Computed values

[GGA-PBEsol] α-cristobalite SiO2(101) with a single-silanol density of 4.9 nm⁻², band of the O-H stretch of hydrogen-bonded OH bonded to Si (the lower in wavenumber of 2 such; one mode per cell) at the reacting site after the step Si-O-H* + HfCl4 → Si-O-HfCl3* + HCl (earlier: SiCl4 binds at O-H and loses Cl as HCl, then H2O replaces the grafted group's Cl with OH, releasing HCl (three times)), simulation cell of 1.6 nm² (remark: such values missed their lab check in r2SCAN+rVV10; the product may have lower forms): harmonic wavenumber = 3026 cm-1